Simulation summary

[r2SCAN+rVV10] α-cristobalite SiO₂(101) surface with 4.9 NH₂/nm², reaction N-H* + SiH2(NEt2)2 → N-SiH2(NEt2)* + HNEt2 (first ligand exchange), 1.63 nm² cell (remark: this method missed its lab check on barriers; the surface is metastable, as it has a lower form): activation barrier (from the adsorbed state) = 1.42 eV, transition-state energy (relative to the separated reactants) = 0.49 eV, reverse barrier (from an intermediate) = 1.44 eV, overall barrier (largest rise from any state to a later one, desorption included) = 1.42 eV
[rev-vdW-DF2//r2SCAN+rVV10] β-Si₃N₄(0001) surface with 6.0 NH₂/nm² and 6.0 NH/nm², reaction N-H* + N-ZnEt* → (N)2Zn* + C2H6 (later ligand exchange; following N-H* + ZnEt2 → N-ZnEt* + C2H6; the grafted Zn is bonded to one N and one NH2 of the surface), 1.50 nm² cell (remark: r2SCAN+rVV10 missed its lab check on barriers; a lower path may exist; may be largely strain): activation barrier = 1.68 eV, reverse barrier (from the adsorbed products) = 1.26 eV
[HSE06-D3(BJ)//r2SCAN+rVV10 with a ωB97M-V cluster correction] Ge(100)-(2×1), with one OH and one H on each dimer, and every OH on the same side of the row, etch step (*Ge)2(*GeH)Ge(OH) + HCl(g) → (*Ge)(*GeH)GeCl(OH) + *GeH (HCl breaking the Ge-Ge back bond), at the Ge that starts bonded to O at 1.80, Ge at 2.44, Ge at 2.45 and Ge at 2.52 Å, whose 2.45 Å bond breaks, 1.28 nm² cell (remark: r2SCAN+rVV10 missed its lab check on barriers; a higher saddle may lie on the way; a lower path may exist; a proton is already shared or passed in the adsorbed state; the saddle covers only a later part of the step): activation barrier (from the adsorbed state) = 2.36 eV
[RPBE//r2SCAN+rVV10] 2×1 reconstruction of the clean Ge(001) surface, reaction Si3H8(g) → SiH(SiH3)2* + H* (dissociative adsorption; SiH(SiH3)2 goes to the Sn atom and H to the Ge atom) at the two atoms of one dimer (bare Ge and bare Sn), 2.56 nm² cell (remark: r2SCAN+rVV10 missed its lab check on barriers; a lower path may exist; the saddle covers only part of the step): activation barrier (from the adsorbed state) = 0.47 eV, transition-state energy (relative to the separated reactants) = 0.74 eV
[rev-vdW-DF2//r2SCAN+rVV10] (100) surface of Si₀.₅Ge₀.₅ in the 2×1 reconstruction with one H at each end of every dimer, etch step (*Ge)2(*SiH)Ge• + COF2(g) → (*Ge)2(*SiH)GeF + COF(g) (the dangling bond taking F from COF2), 1.22 nm² cell (remark: r2SCAN+rVV10 missed its lab check on barriers; one random arrangement of the alloy; semilocal DFT tends to lower or remove radicals' barriers): activation barrier (from the adsorbed state) = 1.03 eV, transition-state energy (relative to the separated reactants) = 0.83 eV, reverse barrier (from the adsorbed products) = 0.60 eV, overall barrier (largest rise from any state to a later one, desorption included) = 1.03 eV
[r2SCAN+rVV10] clean Si(001)-2×1, strained by +1.5% in its plane, reaction Ge2H6(g) → GeH3* + GeH3* (dissociative adsorption; the two halves go to facing atoms of two dimer rows) at whichever two nearby dimer atoms give the lowest path (bare Si and bare Si), 2.44 nm² cell (remark: this method missed its lab check on barriers; a barrierless path may exist; a spin crossing wasn't calculated; the path was followed in a higher electronic state): activation barrier (from the adsorbed state) = 0.65 eV
[rev-vdW-DF2//r2SCAN+rVV10] β-ZrF4(-111), ligand transfer F* + Zn(CH3)2 → CH3* + ZnF(CH3), which hands CH3 to a top Zr atom (originally bonded to 6 F), 1.80 nm² cell (remark: r2SCAN+rVV10 missed its lab check on barriers): activation barrier (from the adsorbed state) = 0.84 eV, transition-state energy (relative to the separated reactants) = 0.46 eV, reverse barrier (from the adsorbed products) = 0.06 eV, overall barrier (largest rise from any state to a later one, desorption included) = 1.71 eV
[rev-vdW-DF2//r2SCAN+rVV10] hydroxylated m-HfO₂(-111) with 2.3 terminal OH, 2.3 bridging OH and 2.3 H₂O per nm², reaction O-H* + TiCl4 → O-TiCl3* + HCl (first ligand exchange), 1.31 nm² cell (remark: r2SCAN+rVV10 missed its lab check on barriers; a lower path may exist; other bonds change too): activation barrier (from the adsorbed state) = 0.81 eV, transition-state energy (relative to the separated reactants) = -0.92 eV, reverse barrier (from an intermediate) = 0.88 eV, overall barrier (largest rise from any state to a later one, desorption included) = 0.81 eV
[HSE06-D3(BJ)//r2SCAN+rVV10 with a ωB97M-V cluster correction] H-terminated 4H-SiC(0001) (one H per surface Si atom), etch step (*C)3Si• + SF4(g) → (*C)3SiF + SF3(g) (the dangling bond taking F from SF4), 0.98 nm² cell (remark: r2SCAN+rVV10 missed its lab check on barriers; on the hexagonally stacked one of this polytype's two terraces; semilocal DFT tends to lower or remove radicals' barriers): activation barrier (from the adsorbed state) = 0.73 eV, transition-state energy (relative to the separated reactants) = 0.49 eV, reverse barrier (from the adsorbed products) = 3.42 eV, overall barrier (largest rise from any state to a later one, desorption included) = 0.73 eV
[HSE06-D3(BJ)//r2SCAN+rVV10] hydroxylated Al₂O₃(0001) of the α phase, with 15.3 bridging OH groups per nm², reaction O-AlH2(NMe3)* + H2O → O-AlH(OH)(NMe3)* + H2 (co-reactant's ligand exchange; following O-H* + AlH3(NMe3) → O-AlH2(NMe3)* + H2; the grafted Al is bonded to one O and one OH of the surface), 1.37 nm² cell (remark: r2SCAN+rVV10 missed its lab check on barriers): activation barrier (from the adsorbed state) = 0.56 eV, transition-state energy (relative to the separated reactants) = -0.09 eV, reverse barrier (from the adsorbed products) = 1.10 eV
[rev-vdW-DF2//r2SCAN+rVV10] AlN(10-10), with one NH2 on each top Al and one H on each top N, reaction N-H* + ZrCl4 → N-ZrCl3* + HCl (first ligand exchange), 0.93 nm² cell (remark: r2SCAN+rVV10 missed its lab check on barriers; other bonds change too): activation barrier (from an intermediate) = 0.47 eV, transition-state energy (relative to the separated reactants) = -1.33 eV, reverse barrier (from the adsorbed products) = 0.64 eV, overall barrier (largest rise from any state to a later one, desorption included) = 1.58 eV
[rev-vdW-DF2//r2SCAN+rVV10] bare Cu(111), reaction BH3 → BH2* + H* (dissociative adsorption), 0.88 nm² cell (remark: r2SCAN+rVV10 missed its lab check on barriers): activation barrier (from the adsorbed state) = 0.59 eV, transition-state energy (relative to the separated reactants) = -0.76 eV, reverse barrier = 0.12 eV